First-principles data

Ta3NbRu12 (space group Im-3m) by revTPSS (remark: doubtful: it includes the strain energy of another functional's geometry) -> formation energy from the elements -0.15 eV per atom
CsPrCdSe3 (space group Cmcm) by GGA-PBEsol -> formation energy from the elements -1.34 eV per atom
Y3PtGa3Sn2 (space group P-62m) by r²SCAN -> formation energy from the elements -0.81 eV per atom
TaNi3 (space group R-3m) by SCAN+rVV10 (remark: doubtful: it includes the strain energy of another functional's geometry) -> formation energy from the elements -0.30 eV per atom
lacunar spinel V4GaS8 (space group F-43m) by WC (remark: doubtful: it includes the strain energy of another functional's geometry) -> formation energy from the elements -1.00 eV per atom
Nb5Cr4Fe (space group P4/mmm) by GGA-PBEsol -> formation energy from the elements 0.02 eV per atom
Al3GaTeSeS2 (space group Pm) by r²SCAN -> formation energy from the elements -0.72 eV per atom
MgYPd4Sn2 (space group R-3m) by SG4 (remark: doubtful: it includes the strain energy of another functional's geometry) -> formation energy from the elements -0.80 eV per atom
Ba5Ca (space group Amm2) by r²SCAN -> formation energy from the elements 0.04 eV per atom
ZnCdSnGeAs4 (space group P1) by GGA-PBEsol -> formation energy from the elements -0.09 eV per atom
AlGaPbBr6 (space group R3) by r2SCAN+D3(BJ) -> formation energy from the elements -1.20 eV per atom
RhNiZn2 (space group Fm-3m) by BLYP (remark: doubtful: it includes the strain energy of another functional's geometry) -> formation energy from the elements -0.35 eV per atom
Cr23C6 (space group Fm-3m) by revTPSS (remark: doubtful: it includes the strain energy of another functional's geometry) -> formation energy from the elements -0.11 eV per atom [lab value: formation enthalpy -341 kJ/mol (298.15 K, oxygen-saturated carbide, third-law CO equilibrium)]
Cd4I5Br3 (space group Pm) by r²SCAN (remark: doubtful: it includes the strain energy of another functional's geometry) -> formation energy from the elements -0.98 eV per atom
Ba2MgS2I2 (space group I4/mmm) by PET-MAD-S 1.6 (machine-learned potential) -> formation energy from the elements -2.19 eV per atom
Ge2Si5C (space group Cm) by SOGGA (remark: doubtful: it includes the strain energy of another functional's geometry) -> formation energy from the elements 0.28 eV per atom